First-principles data

Crystal & Symmetry & Case & Functional & Cleavage energy [J/m²] \\
\hline
ZrSnS2Se2 & P2/m & sheet, 1 layer & rev-vdW-DF2 & 0.33 \\
1T-tantalum disulphide & - & free-standing 2D crystal, 1 layer & LDA & 0.30 \\
BiSbSeTe2 & P2/m & sheet, 2 layers & rev-vdW-DF2 & 0.34 \\
α-tin(II) oxide & - & free-standing 2D crystal, 4 layers & rev-vdW-DF2 & 0.42 \\
Mo3TaSe8 & #8 & free-standing 2D crystal, 2 layers & rVV10 & 0.50 \\
Sn2SSe3 & #6 & free-standing 2D crystal, 1 layer & PET-MAD-S 1.6+D3(BJ) (machine-learned potential) & 0.30 \\
HfZrSe2Te2 & P2/m & sheet, 2 layers & r²SCAN+D3(BJ) & 0.35 \\
6H-cadmium diiodide & #156 & free-standing 2D crystal, 2 layers & PBE+D3(BJ) & 0.23 \\